Relaxed structures from a DFT study of these cases:
- a 2-atom Bi cluster on Pt(111)
- a single Bi adatom on Pt(111)
- a 3-atom Bi cluster on Pt(111)
- a 4-atom Bi cluster on Pt(111)
- a 5-atom Bi cluster on Pt(111)
- a 6-atom Bi cluster on Pt(111)

They can include metastable forms and reference structures, such as a clean host or a free molecule. Learned potentials proposed many of the starting structures, and made any amorphous part.

A slab (Bi4Pt64), relaxed in r2SCAN+rVV10 with the first 32 atoms held:
68
Lattice="11.1036 0 0 5.5518 9.616 0 0 0 25.3" pbc="T T F"
Pt 1.388 0.801 2
Pt 4.164 0.801 2
Pt 6.94 0.801 2
Pt 9.716 0.801 2
Pt 2.776 3.205 2
Pt 5.552 3.205 2
Pt 8.328 3.205 2
Pt 11.104 3.205 2
Pt 4.164 5.609 2
Pt 6.94 5.609 2
Pt 9.716 5.609 2
Pt 12.492 5.609 2
Pt 5.552 8.013 2
Pt 8.328 8.013 2
Pt 11.104 8.013 2
Pt 13.879 8.013 2
Pt 2.776 1.603 4.266
Pt 5.552 1.603 4.266
Pt 8.328 1.603 4.266
Pt 11.104 1.603 4.266
Pt 4.164 4.007 4.266
Pt 6.94 4.007 4.266
Pt 9.716 4.007 4.266
Pt 12.492 4.007 4.266
Pt 5.552 6.411 4.266
Pt 8.328 6.411 4.266
Pt 11.104 6.411 4.266
Pt 13.879 6.411 4.266
Pt 6.94 8.815 4.266
Pt 9.716 8.815 4.266
Pt 12.492 8.815 4.266
Pt 15.267 8.815 4.266
Pt 2.773 -0.001 6.506
Pt 5.556 0 6.506
Pt 1.397 2.399 6.506
Pt 4.165 2.408 6.506
Pt 6.933 2.401 6.506
Pt 9.717 2.396 6.466
Pt 2.812 4.833 6.548
Pt 5.516 4.834 6.548
Pt 8.32 4.814 6.466
Pt 11.111 4.813 6.466
Pt 6.9 7.232 6.548
Pt 9.716 7.223 6.506
Pt 12.53 7.232 6.548
Pt 5.548 9.573 6.548
Pt 13.884 9.573 6.548
Pt 4.163 7.212 6.678
Pt 9.715 0.906 8.714
Pt 7.029 5.558 8.714
Pt 12.398 5.556 8.713
Pt 1.409 0.813 8.8
Pt 4.16 0.8 8.798
Pt 6.911 0.816 8.799
Pt 2.773 3.174 8.8
Pt 5.549 3.175 8.799
Pt 8.329 3.207 8.777
Pt 11.099 3.206 8.778
Pt 9.714 5.606 8.778
Pt 8.348 8.027 8.8
Pt 11.074 8.028 8.8
Pt 4.159 5.54 9.098
Pt 5.604 8.044 9.103
Pt 13.817 8.045 9.098
Bi 5.989 6.143 11.093
Bi 13.431 6.153 11.092
Bi 15.255 9.327 11.093
Bi 4.163 7.211 13.305

A slab (Bi4Pt64), relaxed in RPBE with the first 32 atoms held:
68
Lattice="11.2939 0 0 5.6469 9.7808 0 0 0 25.7336" pbc="T T F"
Pt 1.412 0.815 2.034
Pt 4.235 0.815 2.034
Pt 7.059 0.815 2.034
Pt 9.883 0.815 2.034
Pt 2.824 3.26 2.034
Pt 5.647 3.26 2.034
Pt 8.471 3.26 2.034
Pt 11.294 3.26 2.034
Pt 4.235 5.705 2.034
Pt 7.059 5.705 2.034
Pt 9.883 5.705 2.034
Pt 12.706 5.705 2.034
Pt 5.647 8.15 2.034
Pt 8.471 8.15 2.034
Pt 11.294 8.15 2.034
Pt 14.117 8.15 2.034
Pt 2.824 1.631 4.339
Pt 5.647 1.631 4.339
Pt 8.471 1.631 4.339
Pt 11.294 1.631 4.339
Pt 4.235 4.076 4.339
Pt 7.059 4.076 4.339
Pt 9.883 4.076 4.339
Pt 12.706 4.076 4.339
Pt 5.647 6.521 4.339
Pt 8.471 6.521 4.339
Pt 11.294 6.521 4.339
Pt 14.117 6.521 4.339
Pt 7.059 8.966 4.339
Pt 9.883 8.966 4.339
Pt 12.706 8.966 4.339
Pt 15.529 8.966 4.339
Pt 11.298 0.014 6.617
Pt 1.411 2.441 6.613
Pt 4.243 2.452 6.631
Pt 9.868 2.46 6.625
Pt 5.666 4.904 6.628
Pt 11.276 4.913 6.621
Pt 14.113 4.891 6.604
Pt 12.692 7.349 6.638
Pt 15.513 7.359 6.61
Pt 5.648 0.017 6.677
Pt 8.446 0.011 6.655
Pt 7.055 2.435 6.671
Pt 8.471 4.896 6.652
Pt 7.077 7.339 6.654
Pt 9.878 7.361 6.671
Pt 8.475 9.766 6.656
Pt 9.892 0.818 8.932
Pt 11.322 3.276 8.942
Pt 4.204 5.713 8.934
Pt 5.613 8.155 8.926
Pt 1.314 0.872 8.973
Pt 4.27 0.88 8.979
Pt 2.79 3.292 8.96
Pt 5.546 3.33 8.991
Pt 8.556 3.287 8.995
Pt 6.969 5.692 9.014
Pt 9.965 5.661 9.008
Pt 12.724 5.672 8.955
Pt 11.263 8.102 9.002
Pt 14.186 8.095 8.988
Pt 7.082 0.844 9.114
Pt 8.445 8.182 9.108
Bi 2.769 0.316 11.135
Bi 7.031 2.736 11.149
Bi 12.757 8.747 11.145
Bi 8.493 6.329 11.152

A slab (Bi4Pt64), relaxed in PBEsol with the first 32 atoms held:
68
Lattice="11.0829 0 0 5.5415 9.5981 0 0 0 25.2529" pbc="T T F"
Pt 1.386 0.799 1.996
Pt 4.156 0.799 1.996
Pt 6.927 0.799 1.996
Pt 9.698 0.799 1.996
Pt 2.771 3.199 1.996
Pt 5.542 3.199 1.996
Pt 8.312 3.199 1.996
Pt 11.083 3.199 1.996
Pt 4.156 5.599 1.996
Pt 6.927 5.599 1.996
Pt 9.698 5.599 1.996
Pt 12.469 5.599 1.996
Pt 5.542 7.998 1.996
Pt 8.312 7.998 1.996
Pt 11.083 7.998 1.996
Pt 13.853 7.998 1.996
Pt 2.771 1.6 4.258
Pt 5.542 1.6 4.258
Pt 8.312 1.6 4.258
Pt 11.083 1.6 4.258
Pt 4.156 4 4.258
Pt 6.927 4 4.258
Pt 9.698 4 4.258
Pt 12.469 4 4.258
Pt 5.542 6.399 4.258
Pt 8.312 6.399 4.258
Pt 11.083 6.399 4.258
Pt 13.853 6.399 4.258
Pt 6.927 8.799 4.258
Pt 9.698 8.799 4.258
Pt 12.469 8.799 4.258
Pt 15.239 8.799 4.258
Pt 5.545 0.014 6.542
Pt 8.294 0.009 6.53
Pt 11.085 0.012 6.499
Pt 1.385 2.397 6.495
Pt 4.159 2.408 6.505
Pt 6.924 2.395 6.541
Pt 9.689 2.411 6.504
Pt 5.554 4.814 6.502
Pt 8.313 4.806 6.525
Pt 11.072 4.816 6.5
Pt 13.849 4.8 6.49
Pt 6.939 7.203 6.528
Pt 9.693 7.217 6.536
Pt 12.46 7.208 6.516
Pt 15.226 7.218 6.493
Pt 8.314 9.587 6.528
Pt 1.301 0.848 8.802
Pt 9.707 0.804 8.771
Pt 4.194 0.857 8.795
Pt 2.74 3.224 8.797
Pt 8.393 3.227 8.813
Pt 11.11 3.213 8.778
Pt 5.449 3.263 8.809
Pt 4.125 5.607 8.771
Pt 6.843 5.582 8.83
Pt 9.774 5.558 8.824
Pt 12.485 5.572 8.791
Pt 5.512 8.002 8.767
Pt 11.049 7.957 8.817
Pt 13.913 7.952 8.816
Pt 6.95 0.833 8.913
Pt 8.288 8.018 8.906
Bi 2.742 0.279 10.935
Bi 6.902 2.678 10.946
Bi 8.332 6.213 10.949
Bi 12.494 8.609 10.943

A slab (Bi4Pt64), relaxed in RPBE with the first 32 atoms held:
68
Lattice="11.2939 0 0 5.6469 9.7808 0 0 0 25.7336" pbc="T T F"
Pt 1.412 0.815 2.034
Pt 4.235 0.815 2.034
Pt 7.059 0.815 2.034
Pt 9.883 0.815 2.034
Pt 2.824 3.26 2.034
Pt 5.647 3.26 2.034
Pt 8.471 3.26 2.034
Pt 11.294 3.26 2.034
Pt 4.235 5.705 2.034
Pt 7.059 5.705 2.034
Pt 9.883 5.705 2.034
Pt 12.706 5.705 2.034
Pt 5.647 8.15 2.034
Pt 8.471 8.15 2.034
Pt 11.294 8.15 2.034
Pt 14.117 8.15 2.034
Pt 2.824 1.631 4.339
Pt 5.647 1.631 4.339
Pt 8.471 1.631 4.339
Pt 11.294 1.631 4.339
Pt 4.235 4.076 4.339
Pt 7.059 4.076 4.339
Pt 9.883 4.076 4.339
Pt 12.706 4.076 4.339
Pt 5.647 6.521 4.339
Pt 8.471 6.521 4.339
Pt 11.294 6.521 4.339
Pt 14.117 6.521 4.339
Pt 7.059 8.966 4.339
Pt 9.883 8.966 4.339
Pt 12.706 8.966 4.339
Pt 15.529 8.966 4.339
Pt 1.419 2.441 6.609
Pt 7.049 2.441 6.609
Pt 9.881 2.433 6.576
Pt 4.234 2.452 6.61
Pt 8.459 4.897 6.576
Pt 11.304 4.897 6.576
Pt 9.882 7.345 6.609
Pt 8.465 9.778 6.609
Pt 11.298 9.778 6.61
Pt 2.858 4.919 6.659
Pt 5.611 4.919 6.659
Pt 7.016 7.352 6.658
Pt 12.747 7.352 6.659
Pt 5.639 9.736 6.658
Pt 14.124 9.737 6.659
Pt 4.235 7.336 6.789
Pt 1.438 0.831 8.938
Pt 4.235 0.816 8.934
Pt 7.031 0.831 8.939
Pt 9.882 0.92 8.876
Pt 2.822 3.23 8.939
Pt 5.646 3.23 8.939
Pt 8.473 3.262 8.913
Pt 11.29 3.262 8.913
Pt 7.149 5.655 8.876
Pt 9.881 5.702 8.913
Pt 12.613 5.653 8.876
Pt 8.497 8.167 8.938
Pt 11.266 8.166 8.939
Pt 4.233 5.634 9.255
Pt 5.708 8.187 9.256
Pt 14.054 8.187 9.255
Bi 6.068 6.272 11.296
Bi 13.69 6.276 11.296
Bi 15.525 9.456 11.296
Bi 15.528 7.337 13.593

A slab (Bi4Pt64), relaxed in PBEsol with the first 32 atoms held:
68
Lattice="11.0829 0 0 5.5415 9.5981 0 0 0 25.2529" pbc="T T F"
Pt 1.386 0.799 1.996
Pt 4.156 0.799 1.996
Pt 6.927 0.799 1.996
Pt 9.698 0.799 1.996
Pt 2.771 3.199 1.996
Pt 5.542 3.199 1.996
Pt 8.312 3.199 1.996
Pt 11.083 3.199 1.996
Pt 4.156 5.599 1.996
Pt 6.927 5.599 1.996
Pt 9.698 5.599 1.996
Pt 12.469 5.599 1.996
Pt 5.542 7.998 1.996
Pt 8.312 7.998 1.996
Pt 11.083 7.998 1.996
Pt 13.853 7.998 1.996
Pt 2.771 1.6 4.258
Pt 5.542 1.6 4.258
Pt 8.312 1.6 4.258
Pt 11.083 1.6 4.258
Pt 4.156 4 4.258
Pt 6.927 4 4.258
Pt 9.698 4 4.258
Pt 12.469 4 4.258
Pt 5.542 6.399 4.258
Pt 8.312 6.399 4.258
Pt 11.083 6.399 4.258
Pt 13.853 6.399 4.258
Pt 6.927 8.799 4.258
Pt 9.698 8.799 4.258
Pt 12.469 8.799 4.258
Pt 15.239 8.799 4.258
Pt 2.768 -0.001 6.492
Pt 1.392 2.396 6.491
Pt 4.156 2.403 6.492
Pt 6.92 2.396 6.491
Pt 9.697 2.395 6.456
Pt 2.8 4.82 6.528
Pt 5.513 4.82 6.528
Pt 8.308 4.802 6.456
Pt 11.087 4.802 6.456
Pt 6.895 7.214 6.528
Pt 9.698 7.207 6.491
Pt 12.501 7.214 6.528
Pt 5.539 9.563 6.528
Pt 11.086 9.597 6.492
Pt 13.857 9.563 6.528
Pt 4.157 7.199 6.636
Pt 9.699 0.904 8.701
Pt 7.018 5.549 8.7
Pt 12.379 5.548 8.7
Pt 1.411 0.816 8.773
Pt 4.157 0.801 8.769
Pt 6.903 0.816 8.774
Pt 2.771 3.172 8.774
Pt 5.543 3.172 8.774
Pt 8.316 3.202 8.752
Pt 11.081 3.202 8.752
Pt 9.698 5.596 8.752
Pt 8.339 8.014 8.773
Pt 11.059 8.013 8.774
Pt 4.157 5.539 9.021
Pt 5.596 8.031 9.02
Pt 13.802 8.03 9.02
Bi 5.947 6.164 11.061
Bi 13.447 6.166 11.061
Bi 15.239 9.268 11.061
Bi 4.156 7.2 13.308

A slab (Bi5Pt64, net moment 6.4 μB), relaxed in r2SCAN+rVV10 with the first 32 atoms held:
69
Lattice="11.1036 0 0 5.5518 9.616 0 0 0 25.3" pbc="T T F"
Pt 1.388 0.801 2
Pt 4.164 0.801 2
Pt 6.94 0.801 2
Pt 9.716 0.801 2
Pt 2.776 3.205 2
Pt 5.552 3.205 2
Pt 8.328 3.205 2
Pt 11.104 3.205 2
Pt 4.164 5.609 2
Pt 6.94 5.609 2
Pt 9.716 5.609 2
Pt 12.492 5.609 2
Pt 5.552 8.013 2
Pt 8.328 8.013 2
Pt 11.104 8.013 2
Pt 13.879 8.013 2
Pt 2.776 1.603 4.266
Pt 5.552 1.603 4.266
Pt 8.328 1.603 4.266
Pt 11.104 1.603 4.266
Pt 4.164 4.007 4.266
Pt 6.94 4.007 4.266
Pt 9.716 4.007 4.266
Pt 12.492 4.007 4.266
Pt 5.552 6.411 4.266
Pt 8.328 6.411 4.266
Pt 11.104 6.411 4.266
Pt 13.879 6.411 4.266
Pt 6.94 8.815 4.266
Pt 9.716 8.815 4.266
Pt 12.492 8.815 4.266
Pt 15.267 8.815 4.266
Pt 0.009 0.018 6.543
Pt 1.385 2.391 6.542
Pt 4.164 2.393 6.53
Pt 5.572 4.806 6.491
Pt 8.334 4.802 6.54
Pt 11.098 4.804 6.512
Pt 13.878 4.808 6.498
Pt 6.962 7.222 6.529
Pt 9.717 7.229 6.544
Pt 12.485 7.223 6.517
Pt 15.265 7.235 6.494
Pt 2.776 0.003 6.585
Pt 5.541 0.017 6.565
Pt 8.311 0.023 6.551
Pt 6.949 2.386 6.57
Pt 9.712 2.411 6.552
Pt 9.668 0.762 8.839
Pt 2.78 3.259 8.808
Pt 5.53 3.324 8.79
Pt 11.137 3.31 8.839
Pt 4.15 5.619 8.793
Pt 6.855 5.585 8.822
Pt 9.806 5.577 8.829
Pt 12.533 5.614 8.824
Pt 13.966 7.941 8.811
Pt 5.549 7.994 8.792
Pt 11.075 7.987 8.836
Pt 1.355 0.838 8.925
Pt 4.182 0.848 8.922
Pt 8.336 3.229 8.889
Pt 8.316 7.954 8.93
Pt 7.008 0.802 8.96
Bi 10.829 1.796 10.968
Bi 5.632 1.947 11.027
Bi 8.322 6.024 10.957
Bi 12.558 8.461 10.976
Bi 8.314 9.595 11.089

A slab (Bi5Pt64, net moment 7.2 μB), relaxed in r2SCAN+rVV10 with the first 32 atoms held:
69
Lattice="11.1036 0 0 5.5518 9.616 0 0 0 25.3" pbc="T T F"
Pt 1.388 0.801 2
Pt 4.164 0.801 2
Pt 6.94 0.801 2
Pt 9.716 0.801 2
Pt 2.776 3.205 2
Pt 5.552 3.205 2
Pt 8.328 3.205 2
Pt 11.104 3.205 2
Pt 4.164 5.609 2
Pt 6.94 5.609 2
Pt 9.716 5.609 2
Pt 12.492 5.609 2
Pt 5.552 8.013 2
Pt 8.328 8.013 2
Pt 11.104 8.013 2
Pt 13.879 8.013 2
Pt 2.776 1.603 4.266
Pt 5.552 1.603 4.266
Pt 8.328 1.603 4.266
Pt 11.104 1.603 4.266
Pt 4.164 4.007 4.266
Pt 6.94 4.007 4.266
Pt 9.716 4.007 4.266
Pt 12.492 4.007 4.266
Pt 5.552 6.411 4.266
Pt 8.328 6.411 4.266
Pt 11.104 6.411 4.266
Pt 13.879 6.411 4.266
Pt 6.94 8.815 4.266
Pt 9.716 8.815 4.266
Pt 12.492 8.815 4.266
Pt 15.267 8.815 4.266
Pt 11.1 0.003 6.521
Pt 1.385 2.39 6.522
Pt 4.157 2.375 6.549
Pt 6.933 2.373 6.526
Pt 9.717 2.388 6.51
Pt 5.529 4.779 6.492
Pt 8.344 4.793 6.497
Pt 11.129 4.826 6.543
Pt 13.856 4.815 6.544
Pt 6.936 7.21 6.514
Pt 9.711 7.207 6.534
Pt 15.267 7.221 6.534
Pt 12.501 7.214 6.571
Pt 8.346 9.611 6.553
Pt 11.096 9.607 6.576
Pt 13.852 9.595 6.565
Pt 9.768 0.843 8.816
Pt 1.313 0.852 8.835
Pt 2.755 3.205 8.806
Pt 8.319 3.187 8.8
Pt 11.074 3.204 8.818
Pt 5.559 3.27 8.814
Pt 9.619 5.514 8.825
Pt 4.265 5.567 8.791
Pt 6.938 5.574 8.796
Pt 8.305 7.894 8.834
Pt 5.576 8.005 8.834
Pt 6.927 0.8 8.927
Pt 11.091 8.034 8.853
Pt 13.897 7.977 8.926
Pt 4.067 0.761 8.958
Pt 12.447 5.525 8.95
Bi 8.542 0.103 11.029
Bi 5.471 1.825 11.012
Bi 14.132 6.201 11.023
Bi 10.791 6.468 10.987
Bi 7.975 9.414 10.973

A slab (Bi5Pt64), relaxed in r2SCAN+rVV10 with the first 32 atoms held:
69
Lattice="11.1036 0 0 5.5518 9.616 0 0 0 25.3" pbc="T T F"
Pt 1.388 0.801 2
Pt 4.164 0.801 2
Pt 6.94 0.801 2
Pt 9.716 0.801 2
Pt 2.776 3.205 2
Pt 5.552 3.205 2
Pt 8.328 3.205 2
Pt 11.104 3.205 2
Pt 4.164 5.609 2
Pt 6.94 5.609 2
Pt 9.716 5.609 2
Pt 12.492 5.609 2
Pt 5.552 8.013 2
Pt 8.328 8.013 2
Pt 11.104 8.013 2
Pt 13.879 8.013 2
Pt 2.776 1.603 4.266
Pt 5.552 1.603 4.266
Pt 8.328 1.603 4.266
Pt 11.104 1.603 4.266
Pt 4.164 4.007 4.266
Pt 6.94 4.007 4.266
Pt 9.716 4.007 4.266
Pt 12.492 4.007 4.266
Pt 5.552 6.411 4.266
Pt 8.328 6.411 4.266
Pt 11.104 6.411 4.266
Pt 13.879 6.411 4.266
Pt 6.94 8.815 4.266
Pt 9.716 8.815 4.266
Pt 12.492 8.815 4.266
Pt 15.267 8.815 4.266
Pt 2.778 0.003 6.499
Pt 5.583 0.037 6.526
Pt 11.076 0.036 6.525
Pt 4.169 2.409 6.486
Pt 12.49 2.409 6.487
Pt 5.549 4.82 6.499
Pt 8.329 4.762 6.537
Pt 11.11 4.819 6.499
Pt 13.882 4.83 6.502
Pt 6.935 7.208 6.478
Pt 9.724 7.207 6.478
Pt 12.522 7.264 6.545
Pt 15.241 7.264 6.545
Pt 6.965 2.388 6.596
Pt 9.693 2.387 6.596
Pt 8.33 0.032 6.682
Pt 5.457 3.268 8.748
Pt 11.201 3.267 8.748
Pt 5.662 8.009 8.738
Pt 10.998 8.009 8.737
Pt 1.429 0.823 8.793
Pt 4.125 0.825 8.792
Pt 2.777 3.227 8.784
Pt 4.167 5.63 8.793
Pt 6.951 5.641 8.795
Pt 9.709 5.642 8.796
Pt 12.491 5.63 8.793
Pt 8.33 8.021 8.792
Pt 8.331 3.291 9.019
Pt 13.881 7.957 9.019
Pt 6.887 0.83 9.072
Pt 9.772 0.827 9.077
Bi 6.609 2.718 11.097
Bi 10.053 2.717 11.098
Bi 12.156 8.536 11.084
Bi 15.605 8.525 11.086
Bi 8.335 0.806 12.945

A slab (Bi5Pt64), relaxed in RPBE with the first 32 atoms held:
69
Lattice="11.2939 0 0 5.6469 9.7808 0 0 0 25.7336" pbc="T T F"
Pt 1.412 0.815 2.034
Pt 4.235 0.815 2.034
Pt 7.059 0.815 2.034
Pt 9.883 0.815 2.034
Pt 2.824 3.26 2.034
Pt 5.647 3.26 2.034
Pt 8.471 3.26 2.034
Pt 11.294 3.26 2.034
Pt 4.235 5.705 2.034
Pt 7.059 5.705 2.034
Pt 9.883 5.705 2.034
Pt 12.706 5.705 2.034
Pt 5.647 8.15 2.034
Pt 8.471 8.15 2.034
Pt 11.294 8.15 2.034
Pt 14.117 8.15 2.034
Pt 2.824 1.631 4.339
Pt 5.647 1.631 4.339
Pt 8.471 1.631 4.339
Pt 11.294 1.631 4.339
Pt 4.235 4.076 4.339
Pt 7.059 4.076 4.339
Pt 9.883 4.076 4.339
Pt 12.706 4.076 4.339
Pt 5.647 6.521 4.339
Pt 8.471 6.521 4.339
Pt 11.294 6.521 4.339
Pt 14.117 6.521 4.339
Pt 7.059 8.966 4.339
Pt 9.883 8.966 4.339
Pt 12.706 8.966 4.339
Pt 15.529 8.966 4.339
Pt 1.411 2.43 6.649
Pt 4.239 2.432 6.638
Pt 2.824 4.891 6.6
Pt 5.67 4.886 6.6
Pt 8.479 4.884 6.647
Pt 11.289 4.887 6.617
Pt 7.084 7.345 6.638
Pt 12.7 7.35 6.624
Pt 15.527 7.361 6.599
Pt 0.011 0.019 6.651
Pt 2.825 0.003 6.696
Pt 5.637 0.018 6.676
Pt 8.455 0.025 6.662
Pt 7.069 2.427 6.68
Pt 9.88 2.451 6.66
Pt 9.884 7.355 6.654
Pt 2.833 3.319 8.943
Pt 5.627 3.381 8.942
Pt 4.225 5.717 8.926
Pt 5.644 8.13 8.929
Pt 9.839 0.775 8.992
Pt 8.483 3.287 9.033
Pt 11.335 3.369 8.984
Pt 6.973 5.681 8.972
Pt 9.98 5.673 8.975
Pt 12.754 5.712 8.957
Pt 11.27 8.123 8.984
Pt 14.209 8.078 8.962
Pt 7.135 0.819 9.116
Pt 1.382 0.852 9.08
Pt 4.255 0.864 9.077
Pt 8.46 8.09 9.087
Bi 11.03 1.833 11.145
Bi 8.472 6.128 11.134
Bi 5.725 1.97 11.214
Bi 12.771 8.615 11.157
Bi 8.46 9.76 11.282

A slab (Bi5Pt64), relaxed in PBEsol with the first 32 atoms held:
69
Lattice="11.0829 0 0 5.5415 9.5981 0 0 0 25.2529" pbc="T T F"
Pt 1.386 0.799 1.996
Pt 4.156 0.799 1.996
Pt 6.927 0.799 1.996
Pt 9.698 0.799 1.996
Pt 2.771 3.199 1.996
Pt 5.542 3.199 1.996
Pt 8.312 3.199 1.996
Pt 11.083 3.199 1.996
Pt 4.156 5.599 1.996
Pt 6.927 5.599 1.996
Pt 9.698 5.599 1.996
Pt 12.469 5.599 1.996
Pt 5.542 7.998 1.996
Pt 8.312 7.998 1.996
Pt 11.083 7.998 1.996
Pt 13.853 7.998 1.996
Pt 2.771 1.6 4.258
Pt 5.542 1.6 4.258
Pt 8.312 1.6 4.258
Pt 11.083 1.6 4.258
Pt 4.156 4 4.258
Pt 6.927 4 4.258
Pt 9.698 4 4.258
Pt 12.469 4 4.258
Pt 5.542 6.399 4.258
Pt 8.312 6.399 4.258
Pt 11.083 6.399 4.258
Pt 13.853 6.399 4.258
Pt 6.927 8.799 4.258
Pt 9.698 8.799 4.258
Pt 12.469 8.799 4.258
Pt 15.239 8.799 4.258
Pt 0.013 0.017 6.524
Pt 5.542 0.015 6.542
Pt 8.306 0.024 6.533
Pt 1.389 2.391 6.526
Pt 4.162 2.393 6.511
Pt 6.94 2.389 6.547
Pt 9.701 2.408 6.537
Pt 2.774 4.8 6.486
Pt 5.562 4.801 6.475
Pt 8.324 4.798 6.524
Pt 11.083 4.796 6.5
Pt 6.948 7.211 6.511
Pt 9.707 7.211 6.524
Pt 12.472 7.209 6.504
Pt 15.241 7.221 6.483
Pt 2.78 0.004 6.551
Pt 9.669 0.77 8.815
Pt 2.786 3.249 8.786
Pt 5.53 3.319 8.763
Pt 11.122 3.294 8.821
Pt 4.148 5.613 8.767
Pt 6.852 5.582 8.789
Pt 9.793 5.567 8.813
Pt 12.515 5.602 8.795
Pt 13.942 7.936 8.791
Pt 5.544 7.985 8.772
Pt 11.069 7.973 8.808
Pt 1.381 0.826 8.874
Pt 4.194 0.846 8.873
Pt 7.007 0.813 8.914
Pt 8.327 3.229 8.852
Pt 8.313 7.948 8.874
Bi 10.89 1.745 10.948
Bi 8.299 6.06 10.933
Bi 5.625 1.939 11.005
Bi 12.532 8.493 10.959
Bi 8.341 9.569 11.067

A slab (Bi5Pt64), relaxed in RPBE with the first 32 atoms held:
69
Lattice="11.2939 0 0 5.6469 9.7808 0 0 0 25.7336" pbc="T T F"
Pt 1.412 0.815 2.034
Pt 4.235 0.815 2.034
Pt 7.059 0.815 2.034
Pt 9.883 0.815 2.034
Pt 2.824 3.26 2.034
Pt 5.647 3.26 2.034
Pt 8.471 3.26 2.034
Pt 11.294 3.26 2.034
Pt 4.235 5.705 2.034
Pt 7.059 5.705 2.034
Pt 9.883 5.705 2.034
Pt 12.706 5.705 2.034
Pt 5.647 8.15 2.034
Pt 8.471 8.15 2.034
Pt 11.294 8.15 2.034
Pt 14.117 8.15 2.034
Pt 2.824 1.631 4.339
Pt 5.647 1.631 4.339
Pt 8.471 1.631 4.339
Pt 11.294 1.631 4.339
Pt 4.235 4.076 4.339
Pt 7.059 4.076 4.339
Pt 9.883 4.076 4.339
Pt 12.706 4.076 4.339
Pt 5.647 6.521 4.339
Pt 8.471 6.521 4.339
Pt 11.294 6.521 4.339
Pt 14.117 6.521 4.339
Pt 7.059 8.966 4.339
Pt 9.883 8.966 4.339
Pt 12.706 8.966 4.339
Pt 15.529 8.966 4.339
Pt 2.824 0.003 6.6
Pt 5.683 0.032 6.635
Pt 11.258 0.033 6.635
Pt 4.244 2.446 6.594
Pt 12.697 2.445 6.593
Pt 8.471 4.839 6.646
Pt 5.645 4.897 6.605
Pt 11.296 4.897 6.605
Pt 14.117 4.913 6.603
Pt 7.049 7.331 6.585
Pt 9.892 7.331 6.585
Pt 7.086 2.425 6.706
Pt 9.856 2.425 6.706
Pt 12.736 7.39 6.654
Pt 15.499 7.39 6.654
Pt 8.471 0.033 6.792
Pt 1.456 0.836 8.929
Pt 4.193 0.835 8.929
Pt 2.825 3.279 8.916
Pt 5.552 3.324 8.903
Pt 11.392 3.325 8.902
Pt 4.237 5.72 8.929
Pt 7.065 5.739 8.931
Pt 9.877 5.739 8.93
Pt 12.706 5.72 8.929
Pt 5.753 8.141 8.894
Pt 11.189 8.141 8.894
Pt 8.471 8.157 8.922
Pt 7 0.837 9.225
Pt 9.943 0.838 9.226
Pt 8.472 3.353 9.177
Pt 14.117 8.083 9.181
Bi 6.737 2.726 11.292
Bi 10.207 2.726 11.291
Bi 12.378 8.711 11.284
Bi 15.856 8.708 11.283
Bi 8.473 0.822 13.239

A slab (Bi5Pt64), relaxed in PBEsol with the first 32 atoms held:
69
Lattice="11.0829 0 0 5.5415 9.5981 0 0 0 25.2529" pbc="T T F"
Pt 1.386 0.799 1.996
Pt 4.156 0.799 1.996
Pt 6.927 0.799 1.996
Pt 9.698 0.799 1.996
Pt 2.771 3.199 1.996
Pt 5.542 3.199 1.996
Pt 8.312 3.199 1.996
Pt 11.083 3.199 1.996
Pt 4.156 5.599 1.996
Pt 6.927 5.599 1.996
Pt 9.698 5.599 1.996
Pt 12.469 5.599 1.996
Pt 5.542 7.998 1.996
Pt 8.312 7.998 1.996
Pt 11.083 7.998 1.996
Pt 13.853 7.998 1.996
Pt 2.771 1.6 4.258
Pt 5.542 1.6 4.258
Pt 8.312 1.6 4.258
Pt 11.083 1.6 4.258
Pt 4.156 4 4.258
Pt 6.927 4 4.258
Pt 9.698 4 4.258
Pt 12.469 4 4.258
Pt 5.542 6.399 4.258
Pt 8.312 6.399 4.258
Pt 11.083 6.399 4.258
Pt 13.853 6.399 4.258
Pt 6.927 8.799 4.258
Pt 9.698 8.799 4.258
Pt 12.469 8.799 4.258
Pt 15.239 8.799 4.258
Pt 2.771 -0.001 6.487
Pt 5.565 0.027 6.508
Pt 11.059 0.027 6.509
Pt 1.385 2.399 6.474
Pt 4.157 2.399 6.475
Pt 5.538 4.809 6.486
Pt 8.312 4.76 6.521
Pt 11.086 4.809 6.485
Pt 13.854 4.816 6.489
Pt 6.924 7.191 6.467
Pt 9.7 7.191 6.467
Pt 12.491 7.24 6.525
Pt 15.216 7.24 6.525
Pt 8.312 0.025 6.635
Pt 6.945 2.385 6.565
Pt 9.68 2.386 6.565
Pt 5.447 3.256 8.729
Pt 11.179 3.257 8.729
Pt 5.644 7.983 8.72
Pt 10.981 7.982 8.721
Pt 1.421 0.817 8.769
Pt 4.12 0.816 8.769
Pt 2.772 3.216 8.759
Pt 4.156 5.613 8.77
Pt 6.933 5.62 8.771
Pt 9.691 5.62 8.771
Pt 12.469 5.613 8.77
Pt 8.312 8 8.762
Pt 6.882 0.817 8.996
Pt 9.742 0.817 8.997
Pt 8.313 3.272 8.962
Pt 13.853 7.941 8.969
Bi 6.614 2.664 11.067
Bi 10.012 2.664 11.066
Bi 15.557 8.545 11.059
Bi 12.148 8.551 11.059
Bi 8.315 0.799 12.952
